compound; system; theory; remark; result
amorphous Al2O3 film surface with an areal OH density of 7.2/nm²; "reaction Mo(C6H6)2 → Mo(C6H6)* + C6H6 at a full inhibitor layer of aniline (bound by aniline + OH* → C6H6N* + H2O; 4.5 per nm²), less one molecule per cell,, 10 Pa gas pressure, 1.11 nm² cell"; transition-state theory on HSE06-D3(BJ)//r2SCAN+rVV10; "not checked against measurements; a structure isn't fully relaxed; from a constrained structure, not a true saddle; one patch of a glass that a learned potential made; the constraint may raise the top; the slab has a lower form; with estimated vibrations"; "log10 of the net rate per site in s⁻¹, ignoring competing reactions (150 °C) -50.2; log10 of the net rate per site in s⁻¹, ignoring competing reactions (250 °C) -40.4; log10 of the net rate per site in s⁻¹, ignoring competing reactions (350 °C) -33.8"
bare Mo(110); "reaction [O]* + Mo(NMe2)4 → NMe2* + [O]Mo(NMe2)3 (Mo(NMe2)4 = tetrakis(dimethylamido)molybdenum) at a full inhibitor layer of acetic acid (bound by AcOH → C2H3O* + O* + ½ H2; 3.9 per nm²), 1.54 nm² cell, gas at 10 Pa"; transition-state theory on rev-vdW-DF2//r2SCAN+rVV10; "not checked against measurements; from a constrained structure, not a true saddle; the adsorbed precursor is ionized, so this holds only at about one per cell; the true top may be higher; with estimated vibrations"; "log10 of the net rate per site in s⁻¹, ignoring competing reactions (150 °C) -14.2; log10 of the net rate per site in s⁻¹, ignoring competing reactions (250 °C) -12.5; log10 of the net rate per site in s⁻¹, ignoring competing reactions (350 °C) -11.3"
amorphous HfO2 film surface with an areal OH density of 6.7/nm²; "reaction C11H19O2* + H* → Hthd at a full inhibitor layer of 2,2,6,6-tetramethyl-3,5-heptanedione (enol) (bound by Hthd + OH* → C11H19O2* + H2O; 1.7 per nm²), 1.19 nm² periodic slab model"; transition-state theory on ωB97M-V//r2SCAN+rVV10; "r2SCAN+rVV10 missed its lab check on layers' densities and losses; one patch of a glass that a learned potential made"; "log10 of the net rate per site in s⁻¹, ignoring competing reactions (150 °C) -6.1; log10 of the net rate per site in s⁻¹, ignoring competing reactions (250 °C) -1.3; log10 of the net rate per site in s⁻¹, ignoring competing reactions (350 °C) 1.9; log10 of the net rate per site in s⁻¹, ignoring competing reactions (450 °C) 4.0"
bare W(110); "reaction Hf(NMe2)4 → Hf(NMe2)3* + NMe2* (Hf(NMe2)4 = tetrakis(dimethylamido)hafnium) at a full inhibitor layer of trimethoxy(phenyl)silane (bound by SiPh(OMe)3 → SiC9H13O3* + ½ H2; 1.3 per nm²), 1.48 nm² cell, gas at 10 Pa"; transition-state theory on rev-vdW-DF2//r2SCAN+rVV10; "not checked against measurements; the product can fall back, so it assumes a further step that takes 1 s; with estimated vibrations"; "log10 of the net rate per site in s⁻¹, ignoring competing reactions (150 °C) -10.5; log10 of the net rate per site in s⁻¹, ignoring competing reactions (250 °C) -10.9; log10 of the net rate per site in s⁻¹, ignoring competing reactions (350 °C) -12.3"